Compound  Case  Functional  Remark  Result
WOF3 adsorbed on Si-terminated tetragonal WSi2(112) precovered with 12.9 O per nm²  1.24 nm² cell  rev-vdW-DF2  the surface itself rearranges; the layer rearranges into a higher form than its reference, and a lower one may exist; may include a further rebuilding of the surface  net Bader charge on the adsorbate -2.53 e; work function change on adsorption 0.31 eV; highest harmonic wavenumber of the adsorbate 724 cm-1
Ru(cod)(CO)3 adsorbed on Ru(0001) precovered with 7.5 O per nm²  1.59 nm² cell, cod: 1,5-cyclooctadiene  rev-vdW-DF2  a ligand is bound by another atom than usual  net Bader charge on the adsorbate -0.65 e; work function change on adsorption -1.06 eV; highest harmonic wavenumber of the adsorbate 3063 cm-1
atomic N on the (110) facet of CoAl terminated by both Al and Co, precovered with 6.6 AlCl per square nanometre  supercell area of 0.91 nm²  rev-vdW-DF2  -  net Bader charge on the adsorbate -1.66 e; work function change on adsorption -0.09 eV; highest harmonic wavenumber of the adsorbate 761 cm-1
Hf(CH2)(CH3)Cp2 adsorbed on Hf/N-terminated HfN(100)  -  rev-vdW-DF2  -  net Bader charge on the adsorbate -0.70 e; work function change on adsorption (one adsorbate per 1.54 nm²) -0.13 eV; highest harmonic wavenumber of the adsorbate 3160 cm-1
Rh(acac)(cod) adsorbed on Rh(111) precovered with 23.5 B per nm²  1.57 nm² cell, acac: acetylacetonate, cod: 1,5-cyclooctadiene  rev-vdW-DF2  the surface itself rearranges; an adsorbed state may be short-lived; the layer has a lower arrangement that the search missed; the search may have missed a lower arrangement of the layer  net Bader charge on the adsorbate -0.64 e; work function change on adsorption -1.15 eV; highest harmonic wavenumber of the adsorbate 3057 cm-1
SiH$_{3}$SiH$_{2}$SiH$_{2}$ on N(CH$_{3}$)$_{2}$-precovered (4.0 nm⁻²) Si-terminated tetragonal MoSi$_{2}$(112)  supercell area of 1.24 nm²  rev-vdW-DF2  -  net Bader charge on the adsorbate -0.11 e; work function change on adsorption 0.32 eV; highest harmonic wavenumber of the adsorbate 2145 cm-1
SiH$_{2}$Cl$_{2}$/AlN(10$\bar{1}$0)-(OH,H) with one OH on every top Al and one H on every top N  associative (non-dissociative) adsorption at 1.08 nm⁻²  r²SCAN+rVV10  the surface is metastable, as it has a lower form  net Bader charge on the adsorbate 0.02 e; vacuum level shift on adsorption 0.83 eV
HCO adsorbed on Mo(110) already carrying 12.5 CO adsorbates per square nanometre  supercell area of 1.12 nm²  rev-vdW-DF2  -  net Bader charge on the adsorbate -0.99 e; work function change on adsorption 0.24 eV; highest harmonic wavenumber of the adsorbate 2956 cm-1
SiFN(CH$_{3}$)$_{2}$(ads) on the mixed Si–Ti termination of C54-TiSi$_{2}$(131) (unit cell edges a < b < c)  -  rev-vdW-DF2  -  net Bader charge on the adsorbate -0.45 e; work function change on adsorption (one adsorbate per 1.11 nm²) -0.43 eV; highest harmonic wavenumber of the adsorbate 3012 cm-1
CoCp2 adsorbed on bare InP(110)  coverage 0.68 per nm², intact  r²SCAN+rVV10  -  net Bader charge on the adsorbate 0.15 e; vacuum level shift on adsorption -0.98 eV; magnitude of the adsorbate's Hirshfeld spin moment 0.85 μB
Pt(MeCp)Me3 adsorbed on amorphous HfO2 with 6.7 F per nm²  coverage 0.84 per nm², intact  r²SCAN+rVV10  one small patch, and a learned potential made the glass; the surface is metastable, as it has a lower form  net Bader charge on the adsorbate 0.06 e; vacuum level shift on adsorption -0.37 eV
SiH3N(CH3)2 adsorbed on Si-terminated Mo3Si(110) precovered with 3.7 N(CH3)2 per nm²  1.35 nm² cell  rev-vdW-DF2  the layer rearranges into a higher form than its reference, and a lower one may exist; the search may have missed a lower arrangement of the layer  net Bader charge on the adsorbate -0.40 e; work function change on adsorption 0.26 eV; highest harmonic wavenumber of the adsorbate 3010 cm-1